A Li substitutional on Si in β-Si3N4 (charge state -3, free-carrier scattering neglected, defect concentration 1 × 10²⁰ cm⁻³, directionally averaged) was studied in HSE06 (partly with r2SCAN force constants) + T-matrix and Boltzmann transport (remark: the same calculation in r2SCAN missed its lab check on dopants that give free carriers; the defect's scattering is probably a little low; this method makes the pure crystal's conductivity far too high), where its added thermal resistivity at 300 K equals 4.6 m K/kW.